First-principles data

Crystal & Symmetry & System & Method & Remark & Result \\
\hline
tetragonal RbZn$_4$As$_3$ & P4/mmm, No. 123 & - & LDA & - & calculated HOMO-LUMO gap 0.000 eV \\
tetragonal Mg$_6$VCrO$_8$ & P4/mmm, No. 123 & neutral vacant Mg site (Va$_\text{Mg}$) (site 1 of 3), 32-atom cell & r²SCAN & - & density of states N(E) averaged over approximately E$_F$ ± 0.4 eV 0.145 states/eV per atom; spin polarization near the Fermi level -44.84 %; net magnetic moment of the simulation cell (spin only) 1.009 μB; maximum local spin moment 2.821 μB \\
monoclinic Zn$_2$GeSiN$_4$ & Pm, No. 6 & neutral vacant Zn site (VZn) (4-fold site), 32-atom cell, from the pure elements & HSE & doubtful: it includes the strain energy of another functional's geometry & ΔE$_f$ 5.51 eV \\
LaHfSbO6 & P312 & (11-20) surface, 10.8 Å film & TM & - & ionisation energy 6.76 eV \\
(110)-oriented cubic NbMo$_3$ surface & Fm$\bar{3}$m, No. 225 & 4.5 Å film & HSE12s & - & density of states N(E) averaged over approximately E$_F$ ± 0.2 eV 0.798 states/eV per atom \\
(010)-oriented orthorhombic InGa$_2$P$_2$Sb surface & Imm2, No. 44 & 8.2 Å film & LDA & - & calculated bandgap energy 0.24 eV \\
cubic Ba$_2$UCoO$_6$ & Fm$\bar{3}$m, No. 225 & - & HSEsol & doubtful & density of states N(E) averaged over approximately E$_F$ ± 0.4 eV 0.355 states/eV per atom; spin polarization near the Fermi level -100 % \\
orthorhombic MgSnS$_2$ & Pmmm, No. 47 & neutral interstitial S (S$_\text{i}$), 24-atom cell & r²SCAN & - & largest displacement magnitude among host-lattice atoms 0.616 Å \\
hexagonal Sc$_{10}$Ge$_3$As$_3$ & P$\bar{6}$2m, No. 189 & neutral Ge-on-As antisite (GeAs), 32-atom cell, from the pure elements & MS2 & doubtful: it includes the strain energy of another functional's geometry & ΔE$_f$ 0.70 eV \\
V8Mo & I4/mmm & (100) surface, 17.9 Å film & HSE & - & vacuum work function 3.61 eV \\
trigonal BaInVF$_6$ & P3m1, No. 156 & neutral Cu interstitial (Cu$_\text{i}$), 27-atom cell & WC & - & net magnetic moment of the simulation cell (spin only) 7 μB; maximum local spin moment 2.109 μB \\
Mg2Au4CuSn & R-3m & - & PET-OMat-S (machine-learned potential) & - & atomic volume 18.1 A^3/atom \\